crystal  symmetry  theory  result
Li6Sb  Immm  DFT (PBE)  ΔHf -0.26 eV per atom
Co4GeMn3  I4/mmm  DFT (r2SCAN)  magnetic moment per atom 1.63 Bohr magnetons per atom
LuNi4P2  P4_2/mnm  DFT (PBE)  calculated density 8.80 g cm⁻³; E_coh per atom 5.14 eV per atom; total density of states (TDOS) at EF 0.71 per eV per atom
NbSe4Ti  P2/m  r2SCAN+rVV10  calculated density 5.73 g cm⁻³; energy relative to competing phases 28 meV atom⁻¹; E_coh per atom 4.88 eV per atom; total density of states (TDOS) at EF 0.42 per eV per atom